Crystal	Symmetry	System	Functional	Remark	Result
tetragonal SnAl3MgN5	I-4	(310) surface plane	r²SCAN	may be polar	γ_surf 2.2 J m⁻²
IrSb	P63/mmc	-	r²SCAN	-	magnetization M 0.0 μ_B/atom
orthorhombic NpSrO4	Cmmm	-	r²SCAN	-	maximum local magnetic moment 0.92 μ_B; magnetization 0.00 T; E(lowest non-FM order) − E(FM) -6 meV per magnetic atom
monoclinic IrRh2S4	C2/m	-	r2SCAN+rVV10	-	modulus of elasticity in shear 88 GPa; Young's modulus (Y) 227 GPa
hexagonal W7TaTiCsSi18N36	P-6m2	-	r²SCAN	-	magnetization M 0.0 μ_B/atom
orthorhombic Mo3N5	Cmcm	(023) surface plane	r2SCAN+rVV10	-	γ_surf 1.0 J m⁻²
In3Si4S3	P-3m1	(0001) surface	r2SCAN+rVV10	-	ionisation energy 5.8 eV
SrBi6O4(PO4)4	P-1	-	HSE	-	calculated band-gap energy 4.9 eV
rhombohedral BeCd3S8	R3	-	r²SCAN	-	B0 39 GPa
tetragonal Al8Ge	I4/mmm	(100) surface plane	r²SCAN	-	γ_surf 0.9 J m⁻²
rhombohedral TaZr2C2Sb2	R-3m	-	r²SCAN	-	magnetization M 0.0 μ_B/atom
tetragonal Ta3P	I-42m	(001) surface plane	r2SCAN+rVV10	-	E_vac − EF 3.6 eV
MgInAlAs2Te	Cc	-	r2SCAN+rVV10	-	ρ 4.44 g/cm3; cohesive energy Ec 3.40 eV atom⁻¹
trigonal AlCu2LaSe4	P3_121	-	a learned potential, on slabs that it relaxed and DFT didn't	-	average surface energy of the equilibrium crystal shape from slabs relaxed with a machine-learned potential rather than DFT 0.58 J m⁻²; fractional contribution of the dominant facet family to the Wulff surface area, using MLFF-relaxed rather than DFT-relaxed slabs 54 %; equilibrium morphology flatness from MLFF-optimised slabs without DFT re-optimisation 1; Wulff shape elongation (MLIP-relaxed slabs, no DFT relaxation) 1.1; sphericity of the equilibrium crystal shape from slabs relaxed with a machine-learning potential rather than DFT 0.93
NaTl5Ag4S10	I-4	-	r2SCAN+rVV10	-	ρ 5.81 g/cm3; E_hull (compound itself excluded from the hull) 27 meV/atom; cohesive energy Ec 3.11 eV atom⁻¹
tetragonal Hf5C3Bi2	I4/mmm	-	r²SCAN	-	B0 61 GPa
orthorhombic MnCo2N3	Imm2	(010) surface plane	r²SCAN	-	molecular H2O adsorption energy (DFT, r2SCAN) -0.95 eV
orthorhombic SrTl2O4	Pnma	-	r²SCAN	-	magnetization M 0.0 μ_B/atom
hexagonal Hf2BN	P6_3/mmc	(10-15) surface plane	r²SCAN	-	γ_surf 2.3 J m⁻²
orthorhombic Al17Co6Fe2Ge3	Amm2	(100) surface plane	r²SCAN	on the second side of (100), O next to Al, H to Co	adsorption energy ΔE_ads of H2O dissociated into neighboring fragments, calculated with r2SCAN -1.78 eV
Li3GaO3	R-3	-	HSE	-	calculated smallest valence-to-conduction band separation at the same k-point 5.81 eV; calculated electronic band gap Eg with SOC included 5.81 eV
YHfTaB6	P-6m2	(21-31) surface	r²SCAN	-	γ_surf 2.8 J m⁻²
trigonal Cu19As2	P-3	-	r²SCAN	-	formation energy from the elements 0.0 eV atom⁻¹
Li4CaAl2	I4/mmm	-	r²SCAN	-	magnetization M 0.0 μ_B/atom
trigonal Al2Mg2Si6C7O3	P-3m1	-	r2SCAN+rVV10	-	magnetization M 0.0 μ_B/atom
rhombohedral Th2GeTe	R-3m	(0001) surface plane	r²SCAN	-	E_vac − EF 4.2 eV
cubic Sr4LiB3N6	Im-3m	-	GGA-PBEsol	-	formation energy from the elements -1.1 eV atom⁻¹
tetragonal ordered HgGe0.5Si0.5As2	I-4	-	r2SCAN+rVV10	-	crystal elongation from the Wulff construction 1.02; degree of flatness of the equilibrium particle shape 1; Wulff area ratio A_{hkl}/A_total for the dominant form 23 %; average surface energy of the equilibrium crystal shape 0.67 J m⁻²; ΔEf (5 nm particle) 0.112 eV atom⁻¹; equilibrium morphology sphericity 0.97
hexagonal Mn6MgSi6	P6/mmm	-	r²SCAN	-	formation energy from the elements -0.2 eV atom⁻¹
Ta2Mo3Ni7P11S2	P3m1	-	r²SCAN	-	formation energy from the elements -0.7 eV atom⁻¹
orthorhombic GdKOF2	Pnma	-	r²SCAN	-	B0 67 GPa
orthorhombic Al7Ru5Y	Imm2	-	GGA-PBEsol	-	formation energy from the elements -0.5 eV atom⁻¹